Computed values

We ran transition-state theory on ωB97M-V//r2SCAN+rVV10 on bis(ethylcyclopentadienyl)ruthenium adsorbed on a full inhibitor layer of 1,2,4-triazole (bound by triazole + NH2* → C2H2N3* + NH3; 3.4 per nm²) on amorphous Si3N4 film surface with NH2 and NH site densities of 4.3 and 4.3 nm⁻², respectively (1.16 nm² cell, gas at 10 Pa) (remark: not checked against measurements; one patch of a glass that a learned potential made; the slab has a lower form; with estimated vibrations) and found that its log10 of the equilibrium fractional coverage of the molecular (non-dissociated) precursor state at 250 °C, ignoring its reactions is -5.5. When HfCl4 adsorbed on a full inhibitor layer of benzenethiol (bound by PhSH → C6H5* + S* + ½ H2; 1.9 per nm²) on clean Ru(0001) surface (1.57 nm² cell, gas at 10 Pa) is calculated with transition-state theory on rev-vdW-DF2//r2SCAN+rVV10 (remark: not checked against measurements; the inhibitors move aside, over an unknown barrier; with estimated vibrations), the log10 of the equilibrium fractional coverage of the molecular (non-dissociated) precursor state at 250 °C, ignoring its reactions is -9.9. When MoCl5 adsorbed on a full inhibitor layer of phenylphosphonic acid (bound by PhPO3H2 + OH* → PC6H6O3* + H2O; 3.4 per nm²), less one molecule per cell, on amorphous SiO2 with 4.1 OH per 100 Å² of surface (1.45 nm² cell, gas at 10 Pa) is calculated with transition-state theory on HSE06-D3(BJ)//r2SCAN+rVV10 (remark: not checked against measurements; one patch of a glass that a learned potential made; the slab has a lower form; with estimated vibrations), the log10 of the equilibrium fractional coverage of the molecular (non-dissociated) precursor state at 400 °C, ignoring its reactions is -0.1. We ran transition-state theory on r2SCAN+rVV10 on (dimethylamino)trimethylsilane adsorbed on OH-terminated monoclinic HfO2(-111) (2.3 terminal and 2.3 bridging OH nm⁻²) (1.31 nm² cell, gas at 10 Pa) (remark: not checked against measurements) and found that its log10 of the equilibrium fractional coverage of the molecular (non-dissociated) precursor state at 250 °C, ignoring its reactions is -4.9. We ran transition-state theory on rev-vdW-DF2//r2SCAN+rVV10 on TiCl4 adsorbed on bare TiN(100) (1.16 nm² cell, gas at 10 Pa) (remark: not checked against measurements) and found that its log10 of the equilibrium fractional coverage of the molecular (non-dissociated) precursor state at 250 °C, ignoring its reactions is 0.0. When Hf(NO3)4 adsorbed on a full inhibitor layer of bis(dimethylamino)dimethylsilane (bound by SiMe2(NMe2)2 → SiC4H12N* + C2H6N*; 1.3 per nm²) on clean W(110) surface (1.48 nm² cell, gas at 10 Pa) is calculated with transition-state theory on r2SCAN+rVV10 (remark: not checked against measurements; the adsorbed precursor is ionized, so this holds only at about one per cell; with estimated vibrations), the log10 of the equilibrium fractional coverage of the molecular (non-dissociated) precursor state at 250 °C, ignoring its reactions is -5.4. When bis(ethylcyclopentadienyl)ruthenium adsorbed on bare Cu(111) (0.88 nm² cell, gas at 10 Pa) is calculated with transition-state theory on optB88-vdW//r2SCAN+rVV10 (remark: not checked against measurements), the log10 of the equilibrium fractional coverage of the molecular (non-dissociated) precursor state at 250 °C, ignoring its reactions is -2.0. We ran transition-state theory on optB88-vdW//r2SCAN+rVV10 on MoCl5 adsorbed on a full inhibitor layer of ethanethiol (bound by EtSH + OH* → C2H5S* + H2O; 4.5 per nm²), less one molecule per cell, on amorphous Al2O3 with 7.2 OH per 100 Å² of surface (1.11 nm² cell, gas at 10 Pa) (remark: not checked against measurements; one patch of a glass that a learned potential made; the slab has a lower form; with estimated vibrations) and found that its log10 of the equilibrium fractional coverage of the molecular (non-dissociated) precursor state at 400 °C, ignoring its reactions is -3.1. We ran transition-state theory on optB88-vdW//r2SCAN+rVV10 on triethylaluminium adsorbed on a full inhibitor layer of aniline (bound by aniline → C6H6N* + ½ H2; 2.6 per nm²) on bare Mo(110) (1.54 nm² cell, gas at 10 Pa) (remark: not checked against measurements; with estimated vibrations) and found that its log10 of the equilibrium fractional coverage of the molecular (non-dissociated) precursor state at 250 °C, ignoring its reactions is -4.0. We ran transition-state theory on r2SCAN+rVV10 on H2 adsorbed on hydroxylated monoclinic ZrO2(-111), with 4.5 bridging OH per nm², carrying the product of MoCl5 → MoCl4* + Cl* (1.33 nm² cell, gas at 10 Pa) (remark: not checked against measurements; the precursor's own reaction is doubtful; the reference surface relaxed to a lower form) and found that its log10 of the equilibrium fractional coverage of the molecular (non-dissociated) precursor state at 250 °C, ignoring its reactions is -7.9. When MoO2Cl2 adsorbed on a full inhibitor layer of butylphosphonic acid (bound by BuPO3H2 + OH* → PC4H10O3* + H2O; 3.4 per nm²), less one molecule per cell, on amorphous TiO2 with 4.1 OH per 100 Å² of surface (1.46 nm² cell, gas at 10 Pa) is calculated with transition-state theory on r2SCAN+rVV10 (remark: not checked against measurements; one patch of a glass that a learned potential made; the reference layer relaxed to a lower form; with estimated vibrations), the log10 of the equilibrium fractional coverage of the molecular (non-dissociated) precursor state at 400 °C, ignoring its reactions is -7.3.